First-principles data

With PET-MAD-S 1.6 (machine-learned potential), we obtain for In2GaSb3 (Imm2) (-4.5% uniaxial strain along [010]) an E_strain of 13.88 meV per atom and an axial stress under uniaxial loading (tensile positive) of -2.968 GPa.